Computed values

r2SCAN predicts that Lu7ThV5Re2OsB32 [Pm, no. 6] has a magnetic moment of 0.00 μB per atom.